First-principles data

SrGa₂Al₆ (P4/mmm, No. 123), germanium at the aluminum position (Ge_Al) (site 2 of 3), 1 in 24 by DFT-r2SCAN (remark: doubtful) => substitution energy E_sub 0.58 eV
In₂Ga₂Al₃Sb₇ (P1, No. 1), silicon at the antimony position (Si_Sb) (site 3 of 7), 1 in 14 by r2SCAN+D4 => substitution energy E_sub 1.11 eV
TiNb₂Ga₂ (P4/mbm, No. 127), tantalum at the titanium position (Ta_Ti), 1 in 6 by DFT-HSE06 => substitution energy E_sub -0.20 eV
LaRu₂In₂B (P4/mmm, No. 123), carbon at the boron position (C_B), 1 in 4 by MS0 (remark: doubtful: it includes the strain energy of another functional's geometry) => substitution energy E_sub 1.13 eV